{"formula": "AlGaCaSe3Te", "sg": "P1", "xc": "DFT-r2SCAN", "remark": "doubtful", "average electron effective mass [m_e]": 0.35}
{"formula": "Sc2InGaO6", "sg": "R3", "case": "R3 order with 67% unlike pairs", "xc": "DFT (LDA)", "computed bandgap energy [eV]": 3.42}
{"formula": "Hf5Rh intermetallic", "sg": "C2/m", "xc": "MACE-MPA-0 (machine-learned potential)", "atomic volume [Å³/atom]": 20.5}
{"formula": "NaHgSe", "sg": "C2/m", "xc": "WC", "remark": "doubtful", "average electron effective mass [m_e]": 0.21}
{"formula": "SnSi4C3Ge2", "sg": "Imm2", "case": "ε_biax = -1% in the (100) plane", "xc": "r2SCAN+rVV10", "distance from Si to its farthest first-shell neighbor [Å]": 1.917, "(100) out-of-plane strain [%]": 0.412}
{"formula": "Li2HPS4", "sg": "P1", "xc": "DFT (LDA)", "average electron effective mass [m_e]": 1.11}
{"formula": "Sn4Si9C", "sg": "Cm", "case": "+0.8% [001] uniaxial strain", "xc": "BEEF-vdW", "atomic volume [Å³/atom]": 22.3}
{"formula": "GaCuSTe", "sg": "Cc", "xc": "DFT-HSE06", "computed minimum vertical band gap [eV]": 1.645, "m_h* (harmonic average over directions) [m_e]": 0.318, "Voigt–Reuss–Hill shear modulus [GPa]": 31.49, "VRH-averaged elastic modulus E [GPa]": 80.94, "Hill-averaged Poisson ratio": 0.285, "longitudinal acoustic velocity (polycrystalline average) [km/s]": 4.447}
{"formula": "WZnAl2", "sg": "I-4m2", "xc": "DFT-r2SCAN", "atomic volume [Å³/atom]": 14.5}
{"formula": "magnesium copper indium sulfide (MgCu2In2S5)", "sg": "Cm", "xc": "PET-OMat-S (machine-learned potential)", "atomic volume [Å³/atom]": 22.2}
{"formula": "TiMoInC", "sg": "P63mc", "xc": "HISS", "computed bandgap energy [eV]": 0.00}
{"formula": "Zr2NbSe3Te2S", "sg": "Cm", "xc": "r2SCAN+D3(BJ)", "density of states N(E) averaged over approximately E_F ± 0.2 eV [states/eV per atom]": 0.385}
{"formula": "cobalt platinum nickel silicide (Co2PtNiSi4)", "sg": "Amm2", "xc": "WC", "density of states N(E) averaged over approximately E_F ± 0.2 eV [states/eV per atom]": 0.434, "near-E_F spin polarization [%]": -29.94, "largest local magnetic moment (spin contribution) [μB]": 0.258}
{"formula": "barium molybdenum tungsten oxide (BaMoWO6)", "sg": "P-31m", "xc": "DFT-r2SCAN", "remark": "doubtful: a missing or small moment may come from starting with too little spin, or none", "near-E_F spin polarization [%]": 37.41}
{"formula": "Ti8N", "sg": "P42/mnm", "xc": "PET-OMat-S (machine-learned potential)", "remark": "without LO-TO splitting", "highest-frequency Γ mode without LO–TO splitting [cm-1]": 600}
{"formula": "La4GeZrO10", "sg": "Amm2", "xc": "DFT-PBEsol", "median optical excitation energy [eV]": 8.173}
{"formula": "MoPt4", "sg": "R-3m", "xc": "DFT-HSE06", "density of states N(E) averaged over approximately E_F ± 0.2 eV [states/eV per atom]": 0.664}
{"formula": "gallium phosphate (GaPO4)", "sg": "C2/m", "case": "using the GaVO4 cell parameters", "xc": "DFT-PBEsol", "m_h* (harmonic average over directions) [m_e]": 2.934}
{"formula": "C5H10N2S2", "sg": "C2/c", "xc": "DFT (LDA)", "computed minimum vertical band gap [eV]": 3.205}
{"formula": "Mg4KPAs2", "sg": "P4/mmm", "case": "at 1 GPa", "xc": "DFT-PBEsol", "m_h* (harmonic average over directions) [m_e]": 0.550}
{"formula": "gallium sulfide (GaS2)", "sg": "P-1", "xc": "rev-vdW-DF2", "ΔE_f [eV per atom]": -0.56}
{"formula": "Cd4Se3Te", "sg": "R3m", "xc": "evGW0@r2SCAN", "computed minimum vertical band gap [eV]": 1.079}
{"formula": "Mn5B2Sn", "sg": "I4/mcm", "xc": "DFT-PBEsol", "density of states N(E) averaged over approximately E_F ± 0.4 eV [states/eV per atom]": 0.829, "near-E_F spin polarization [%]": 7.84, "largest local magnetic moment (spin contribution) [μB]": 1.676}
{"formula": "AgLiIn2Te4", "sg": "P1", "xc": "DFT-PBEsol", "ΔE_f [eV per atom]": -0.37}
{"formula": "BiCa4Se2Cl", "sg": "I4/mmm", "xc": "B1WC", "computed minimum vertical band gap [eV]": 1.947}
{"formula": "Co2CuAl3 intermetallic", "sg": "P4/mmm", "xc": "DFT-r2SCAN", "a-axis length [Å]": 2.825, "unit-cell edge length c [Å]": 8.861, "density ρ [g cm⁻³]": 6.162, "nearest-neighbor distance averaged over all atoms [Å]": 2.464, "shortest Co nearest-neighbour distance [Å]": 2.443, "distance from Co to its farthest first-shell neighbor [Å]": 2.458}
{"formula": "Ba3ZrTi2O9", "sg": "Amm2", "xc": "DFT-PBEsol", "remark": "doubtful", "m_h* (harmonic average over directions) [m_e]": 1.343}
{"formula": "HgPb3SSe3", "sg": "Pm", "case": "using the Cd3HgSSe3 cell parameters", "xc": "DFT-HSE06", "strong-absorption onset (α = 10 μm⁻¹) [eV]": 1.983, "R(589 nm) [%]": 36.77, "refractive index at a wavelength of 589 nm": 3.967, "k at 589 nm": 0.650, "refractive index at a wavelength of 193 nm": 1.449, "k at 193 nm": 2.236}
{"formula": "C54 titanium disilicide", "sg": "Fddd", "xc": "DFT-HSE06", "density of states N(E) averaged over approximately E_F ± 0.2 eV [states/eV per atom]": 0.267}
{"formula": "C11H20N2O3", "sg": "P1", "case": "at 4 GPa", "xc": "rVV10", "remark": "doubtful", "m_h* (harmonic average over directions) [m_e]": 3.762}
{"formula": "NiAgGa4 intermetallic", "sg": "P4/mmm", "case": "-2% [001] uniaxial strain", "xc": "BEEF-vdW", "remark": "doubtful", "total energy per atom referenced to zero strain [meV atom⁻¹]": 1.157}
{"formula": "lithium calcium lutetium fluoride (LiCaLuF6)", "sg": "P3", "case": "+1.6% [1-100] uniaxial strain", "xc": "vdW-DF-cx", "computed minimum vertical band gap [eV]": 7.981}